Formula  Space group  System  Theory  Remark  log₁₀(N_vac/N_host) for a trapped Cl fraction of 0.5 at T = 100 °C  log₁₀(N_vac/N_host) for a trapped Cl fraction of 0.5 at T = 400 °C  log₁₀(N_vac/N_host) for a trapped Cl fraction of 0.5 at T = 800 °C
orthorhombic IrSi  Pnma, No. 62  V_Ir–Cl complex  DFT-r2SCAN  not checked against measurements; the small cell strains the interstitial, raising its energy  -45.8  -25.5  -16.0